Simulation summary

| Formula | Space group | System | Functional | Remark | Result |
|---|---|---|---|---|---|
| an O vacancy with added H near the interface of Al2O3 on 4H-SiC(0001) | - | 0.8 Å into the amorphous Al2O3 from interface 1, the Si face, (0001), of 4H-SiC against Al2O3 | HISS | one site in one model; a lower structure may be missing; the passivant doesn't stay bonded at the defect; not checked against measurements | binding energy of H relative to a free H atom (positive if bound), charge state +2 before and after binding 2.33 eV; energy released on capture of an isolated hydrogen atom from vacuum (EF − EV = 0 in 4H-SiC) 3.52 eV |
| a single P adatom on monolayer WS2 | - | - | PBEsol | not checked against measurements | Ead, free-atom reference (negative for exothermic adsorption) -0.834 eV |
| Au | No. 225 | interstitial Cl (Cl(i)), lowest-energy site, Cl coordinated by 4 Au, relative to gas-phase Cl2 | r2SCAN | not checked against measurements; the small cell strains the interstitial, raising its energy | E_sol (no ZPE) 2.98 eV; solution energy E_sol including zero-point energy 3.01 eV |
| MoCl4 on O-precovered Mo(321) (10.8 O/nm²) | - | in-plane cell area 1.11 nm² | optB88-vdW//rev-vdW-DF2 | the same calculation in rev-vdW-DF2 missed its lab check on clean surfaces; the layer rearranges into a higher form than its reference, and a lower one may exist; it may split as it lands | binding energy to the surface (negative if bound) -3.62 eV |
| hydroxylated w-ZnO(0001) with a bridging OH coverage of 5.6 nm⁻² | - | surface O atom (bonded to Zn, and to Sn of the adsorbate; accepting an H bond from O; 0.5 Å above the adsorbate-free surface's top heavy atom) beside the adsorbed product of the step O-Sn(iPr)(NMe2)2* + H2O → O-Sn(iPr)(NMe2)(OH)* + HNMe2 (earlier: Sn(iPr)(NMe2)3 binds at O-H and loses NMe2 as HNMe2), coverage 0.92 × 10¹⁴ cm⁻² | r2SCAN+rVV10 | the slab has an unscreened polarization field; the product may have lower forms | length of the O–Zn bond 1.91 Å; O–Sn bond length to the adsorbate 1.94 Å; hydrogen-bond distance to the H of the donor O–H group 1.94 Å |
| aqueous cleavage of the Si-P bond of SiH2(OH)-PH2 (a cluster model of phosphorus-doped silicon) by water (helped by H3PO4) | - | 3 added explicit waters, c(etchant) = 1 mol/L, along the associative path | ωB97M-V/SMD//B3LYP-D4 | this method missed its lab check | E_elec(RC) rel. to isolated reactants -37.0 kJ/mol; electronic energy of the first transition state relative to the separated reactants (2 H transfers) 31.0 kJ/mol; electronic energy of the first intermediate relative to the separated reactants (with the bond whole) -2.8 kJ/mol; E_elec of the Si–O bond-forming transition state TS2 relative to the sum of the isolated reactant energies 23.0 kJ/mol; electronic energy change on forming the second intermediate (an adduct) from the isolated reactants -15.5 kJ/mol; ΔE(TS3) from separated reactants, Si–P cleaving with 4 H transfers -14.8 kJ/mol |
| polar orthorhombic (Pca21) Hf0.5Zr0.5O2 | - | clamped to the polar phase's (101) plane at -3% biaxial strain, in its own lowest orientation, one quasi-random Hf16Zr16O64 cell | PBEsol | not checked against measurements | energy relative to the polar orthorhombic Pca2_1 film 0.0 meV per formula unit |
| diamond cubic Si | No. 227 | interstitial Ti (Ti(i)), charge 0, spin 1, about C3v symmetry, nucleus: Si with 4 Si at 2.33 to 2.44 Å and 1 Ti at 2.43 Å, 2.43 Å from the atom with the most spin | HSE06 | the ground state is unsure; the isotropic part lacks core polarization | isotropic HFCC of ²⁹Si 39.9 MHz; ²⁹Si dipolar hyperfine coupling T (A∥ = a_iso + 2T) -0.87 MHz |